ensemble Monte Carlo (on r2SCAN's valleys corrected by HSE06) run on GaCd₂AsS₂ (Cmc2₁), bands: hse06, direction: fastest, kelvin: 300, field: 100, length: 50 finished: electron vd,max = 2.05 10⁷ cm/s, applied field needed to bring electrons to 90% of their highest drift velocity = 20 kV/cm, field E_peak of maximum electron drift velocity = 26 kV/cm, relative decrease in electron velocity between the peak-velocity field and twice that field = 34 %, electron drift velocity at 100 kV/cm = 0.88 10⁷ cm/s, average electron energy at 100 kV/cm = 0.910 eV
ensemble Monte Carlo (on r2SCAN's valleys corrected by HSE06) run on Ga₂AgAsS₂ (P-4m2), bands: hse06, direction: fastest, kelvin: 300, field: 100, length: 50 finished: electron vd,max = 1.89 10⁷ cm/s, applied field needed to bring electrons to 90% of their highest drift velocity = 17 kV/cm, field E_peak of maximum electron drift velocity = 24 kV/cm, relative decrease in electron velocity between the peak-velocity field and twice that field = 29 %, electron drift velocity at 100 kV/cm = 0.94 10⁷ cm/s, average electron energy at 100 kV/cm = 0.638 eV
ensemble Monte Carlo (on r2SCAN's valleys corrected by HSE06, with an input set by hand) run on wurtzite zinc selenide (P6₃mc), bands: hse06, direction: fastest, kelvin: 300, field: 100, length: 50, alpha: 0.77 (remark: with an input chosen by hand) finished: electron vd,max = 1.80 10⁷ cm/s, applied field needed to bring electrons to 90% of their highest drift velocity = 22 kV/cm, field E_peak of maximum electron drift velocity = 29 kV/cm, relative decrease in electron velocity between the peak-velocity field and twice that field = 33 %, electron drift velocity at 100 kV/cm = 0.87 10⁷ cm/s, average electron energy at 100 kV/cm = 1.091 eV
ensemble Monte Carlo (on r2SCAN's valleys corrected by HSE06) run on YAgTe2 (P3m1), bands: hse06, direction: fastest, kelvin: 300, field: 100, length: 50 finished: electron vd,max = 0.46 10⁷ cm/s, applied field needed to bring electrons to 90% of their highest drift velocity = 110 kV/cm, electron drift velocity at 100 kV/cm = 0.40 10⁷ cm/s, average electron energy at 100 kV/cm = 0.084 eV, electron v_avg from x = 0 to 50 nm under an applied field of 100 kV/cm = 0.40 10⁷ cm/s, MC-simulated electron mobility μn along the applied field = 49 cm2/V·s
ensemble Monte Carlo (on r2SCAN's valleys corrected by HSE06) run on In2S3 (R-3c), bands: hse06, direction: fastest, kelvin: 300, field: 100, length: 50 finished: electron vd,max = 2.31 10⁷ cm/s, applied field needed to bring electrons to 90% of their highest drift velocity = 31 kV/cm, electron v_avg from x = 0 to 50 nm under an applied field of 100 kV/cm = 3.51 10⁷ cm/s, MC-simulated electron mobility μn along the applied field = 970 cm2/V·s
ensemble Monte Carlo (on r2SCAN's valleys corrected by HSE06) run on CaLi₂Se₂ (P-3m1), bands: hse06, direction: fastest, kelvin: 300, field: 100, length: 50 (remark: still rising where the simulation ends) finished: electron vd,max = 1.10 10⁷ cm/s
ensemble Monte Carlo (on r2SCAN's valleys corrected by HSE06) run on ZnHg₂S₃ (Imm2), bands: hse06, direction: fastest, kelvin: 300, field: 100, length: 50 finished: electron vd,max = 2.12 10⁷ cm/s, applied field needed to bring electrons to 90% of their highest drift velocity = 24 kV/cm, electron v_avg from x = 0 to 50 nm under an applied field of 100 kV/cm = 3.60 10⁷ cm/s, MC-simulated electron mobility μn along the applied field = 960 cm2/V·s
ensemble Monte Carlo (on r2SCAN's valleys corrected by HSE06) run on Cd₃Li₂GeTe₃Se₂S (P1), bands: hse06, direction: fastest, kelvin: 300, field: 100, length: 50 finished: electron vd,max = 1.01 10⁷ cm/s, applied field needed to bring electrons to 90% of their highest drift velocity = 73 kV/cm, relative decrease in electron velocity between the peak-velocity field and twice that field = 18 %, electron drift velocity at 100 kV/cm = 1.00 10⁷ cm/s, average electron energy at 100 kV/cm = 0.176 eV, electron v_avg from x = 0 to 50 nm under an applied field of 100 kV/cm = 1.08 10⁷ cm/s
ensemble Monte Carlo (on r2SCAN's valleys corrected by HSE06) run on Mg2In4Se3S5 (Cm) finished: electron vd,max = 1.16 10⁷ cm/s, applied field needed to bring electrons to 90% of their highest drift velocity = 120 kV/cm, MC-simulated electron mobility μn along the applied field = 130 cm2/V·s, average electron energy at 100 kV/cm = 0.089 eV, electron v_avg from x = 0 to 50 nm under an applied field of 100 kV/cm = 0.88 10⁷ cm/s, electron drift velocity at 100 kV/cm = 0.93 10⁷ cm/s
ensemble Monte Carlo (on r2SCAN's valleys corrected by HSE06) run on AlGaHgGeAs₄ (I-4), bands: hse06, direction: fastest, kelvin: 300, field: 32, length: 50 finished: electron vd,max = 2.37 10⁷ cm/s, applied field needed to bring electrons to 90% of their highest drift velocity = 2.1 kV/cm, field E_peak of maximum electron drift velocity = 3.0 kV/cm, relative decrease in electron velocity between the peak-velocity field and twice that field = 26 %, electron drift velocity at 32 kV/cm = 0.90 10⁷ cm/s, average electron energy at 32 kV/cm = 0.728 eV
ensemble Monte Carlo (on r2SCAN's valleys corrected by HSE06) run on MgCa₂Te₃ (P-3m1), bands: hse06, direction: fastest, kelvin: 300, field: 100, length: 50 finished: electron vd,max = 0.91 10⁷ cm/s, applied field needed to bring electrons to 90% of their highest drift velocity = 120 kV/cm, electron drift velocity at 100 kV/cm = 0.75 10⁷ cm/s, average electron energy at 100 kV/cm = 0.087 eV, electron v_avg from x = 0 to 50 nm under an applied field of 100 kV/cm = 0.72 10⁷ cm/s, MC-simulated electron mobility μn along the applied field = 99 cm2/V·s
ensemble Monte Carlo (on r2SCAN's valleys corrected by HSE06) run on scandium phosphide (F-43m), bands: hse06, direction: fastest, kelvin: 300, field: 100, length: 50 (remark: still rising where the simulation ends) finished: electron vd,max = 0.70 10⁷ cm/s
ensemble Monte Carlo (on r2SCAN's valleys corrected by HSE06, with an input set by hand) run on ordered Mg₀.₅Zn₀.₅O (P3m1), bands: hse06, direction: fastest, kelvin: 300, field: 300, length: 50, deformation: 0.5 (remark: with an input chosen by hand, still rising where the simulation ends) finished: electron vd,max = 2.22 10⁷ cm/s
ensemble Monte Carlo (on r2SCAN's valleys corrected by HSE06) run on AlInMgS₄ (Imma), bands: hse06, direction: fastest, kelvin: 300, field: 100, length: 50 finished: electron vd,max = 1.52 10⁷ cm/s, applied field needed to bring electrons to 90% of their highest drift velocity = 140 kV/cm, field E_peak of maximum electron drift velocity = 210 kV/cm, relative decrease in electron velocity between the peak-velocity field and twice that field = 24 %, electron drift velocity at 100 kV/cm = 1.12 10⁷ cm/s, average electron energy at 100 kV/cm = 0.072 eV
ensemble Monte Carlo (on r2SCAN's valleys corrected by HSE06) run on CdNa₄P₂ (Cc), bands: hse06, direction: fastest, kelvin: 300, field: 100, length: 50 finished: electron vd,max = 1.95 10⁷ cm/s, applied field needed to bring electrons to 90% of their highest drift velocity = 28 kV/cm, field E_peak of maximum electron drift velocity = 38 kV/cm, relative decrease in electron velocity between the peak-velocity field and twice that field = 33 %, electron drift velocity at 100 kV/cm = 1.06 10⁷ cm/s, average electron energy at 100 kV/cm = 0.789 eV
ensemble Monte Carlo (on r2SCAN's valleys corrected by HSE06) run on PbAs₂O₆ (P-31m), bands: hse06, direction: fastest, kelvin: 300, field: 100, length: 50 finished: electron vd,max = 1.68 10⁷ cm/s, applied field needed to bring electrons to 90% of their highest drift velocity = 380 kV/cm, field E_peak of maximum electron drift velocity = 550 kV/cm, relative decrease in electron velocity between the peak-velocity field and twice that field = 30 %, electron drift velocity at 100 kV/cm = 0.67 10⁷ cm/s, average electron energy at 100 kV/cm = 0.051 eV